With ωB97M-V//ωB97X-D3(BJ), we obtain for gaseous Cr(CO)3(OH2) (name: aquatricarbonylchromium) (remark: not checked against measurements; a ground state's spin is unsure) an adiabatic electron affinity Eea of 0.57 eV. With B2GP-PLYP-D3(BJ)//ωB97X-D3(BJ), we obtain for gaseous MnEt(CO)5 (name: pentacarbonyl(ethyl)manganese) (remark: not checked against measurements) an adiabatic electron affinity Eea of 0.78 eV and a VDE of the anion of 2.21 eV. With r²SCAN-D4//ωB97X-D3(BJ), we obtain for gaseous BMe2(Me-amd) (name: (N,N'-dimethylacetamidinato)dimethylborane) (remark: not checked against measurements; the ion is at best metastable; a dipole-bound anion wouldn't show in this basis) an adiabatic electron affinity Eea of -0.56 eV. With CCSD(T)//ωB97X-D3(BJ), we obtain for gaseous AuO (name: gold monoxide) an adiabatic electron affinity Eea of 2.46 eV. With r²SCAN-D4//ωB97X-D3(BJ), we obtain for gaseous AuBr3 (name: gold tribromide) an adiabatic electron affinity Eea of 4.25 eV. Calculations on gaseous TaS (name: tantalum monosulfide) with r²SCAN-D4//ωB97X-D3(BJ) (remark: not checked against measurements; includes a large, rough spin-orbit shift; a ground state's spin is unsure; this method's vertical and adiabatic electronic energies are in an impossible order, so at least one is poor) yield an adiabatic electron affinity Eea of 1.37 eV. With ωB97M-V//ωB97X-D3(BJ), we obtain for gaseous La(NEtMe)(OH) (name: (ethylmethylamido)(hydroxo)lanthanum) (remark: not checked against measurements) an adiabatic electron affinity Eea of 0.62 eV. With B2GP-PLYP-D3(BJ)//ωB97X-D3(BJ), we obtain for gaseous MoH2Cl4 (name: tetrachlorodihydridomolybdenum) (remark: not checked against measurements; the neutral has a lower form; this method's vertical and adiabatic electronic energies are in an impossible order, so at least one is poor) an adiabatic electron affinity (rearranged anion) of 3.79 eV. Calculations on gaseous IrCp(NCMe) (name: (acetonitrile)(cyclopentadienyl)iridium) with PBE0-D3(BJ)//ωB97X-D3(BJ) (remark: not checked against measurements; the ion may have a lower form) yield an adiabatic electron affinity Eea of 0.55 eV. With CCSD(T)//ωB97X-D3(BJ), we obtain for gaseous SiCpF2 (name: (cyclopentadienyl)difluorosilicon) (remark: not checked against measurements) an adiabatic electron affinity Eea of 2.22 eV and a VDE of the anion of 3.07 eV. Calculations on gaseous Ta(O)H (name: hydridooxotantalum) with B2GP-PLYP-D3(BJ)//ωB97X-D3(BJ) (remark: not checked against measurements; a ground state's spin is unsure; spin-contaminated; lacks much of the ion's spin-orbit lowering) yield an adiabatic electron affinity Eea of 1.21 eV. Calculations on gaseous B(NH3) (name: ammineboron) with CCSD(T)//ωB97X-D3(BJ) (remark: not checked against measurements; the neutral has a lower form; this method's vertical and adiabatic electronic energies are in an impossible order, so at least one is poor) yield an adiabatic electron affinity EA_ad (anion fragments into a weakly bound complex) of 3.66 eV. With PBE0-D3(BJ)//ωB97X-D3(BJ), we obtain for gaseous CoH(iPr-amd) (name: (N,N'-diisopropylacetamidinato)hydridocobalt) (remark: not checked against measurements) an adiabatic electron affinity Eea of 0.56 eV and a VDE of the anion of 0.90 eV. With ωB97M-V//ωB97X-D3(BJ), we obtain for gaseous Ge(Me-amd)2 (name: bis(N,N'-dimethylacetamidinato)germanium) (remark: not checked against measurements; the ion is at best metastable) an adiabatic electron affinity (rearranged anion) of -0.84 eV and a VDE (rearranged anion) of 0.45 eV. With PBE0-D3(BJ)//ωB97X-D3(BJ), we obtain for gaseous CuCl(NCMe) (name: (acetonitrile)chlorocopper) (remark: not checked against measurements; the ion may have a lower form) an adiabatic electron affinity (rearranged anion) of 0.57 eV. Calculations on gaseous Hf(OMe)3(PMe3) (name: trimethoxo(trimethylphosphine)hafnium) with ωB97M-V//ωB97X-D3(BJ) (remark: not checked against measurements) yield an adiabatic electron affinity EA_ad (anion fragments into a weakly bound complex) of 0.11 eV. With ωB97M-V//ωB97X-D3(BJ), we obtain for gaseous Hf(O)H (name: hydridooxohafnium) an adiabatic electron affinity Eea of 1.49 eV. Calculations on gaseous Fe(acac)2 (name: bis(acetylacetonato)iron) with B2GP-PLYP-D3(BJ)//ωB97X-D3(BJ) (remark: this method's mean absolute error is over its lab check's limit) yield an adiabatic electron affinity Eea of -0.06 eV. Calculations on gaseous WCl4(OtBu) (name: (tert-butoxo)tetrachlorotungsten) with ωB97M-V//ωB97X-D3(BJ) (remark: not checked against measurements) yield an adiabatic electron affinity Eea of 2.79 eV. Calculations on gaseous Mo(MeCp)(CO) (name: carbonyl(methylcyclopentadienyl)molybdenum) with r²SCAN-D4//ωB97X-D3(BJ) (remark: a ground state's spin is unsure) yield an adiabatic electron affinity Eea of 0.88 eV.